Calculated properties

| compound | system | method | remark | Si-Cl bond length (min) [Å] | largest bonded Si–Cl distance [Å] | bond distance R(Si–Si) [Å] | z coordinate relative to the highest non-hydrogen atom of the slab without adsorbate [Å] |
|---|---|---|---|---|---|---|---|
| α-cristobalite SiO2(101) with 4.9 NH2 per nm² | Si atom (in Cl5Si2; bonded to 3 Cl and Si) of the adsorbed product of the step N-H* + Si2Cl6 → N-Si(SiCl3)Cl2* + HCl (SiCl3 = trichlorosilyl), coverage 0.61 per nm² | r²SCAN+rVV10 | one of several forms of this termination; the surface is metastable, as it has a lower form; the product may have lower forms | 2.04 | 2.05 | 2.35 | 2.1 |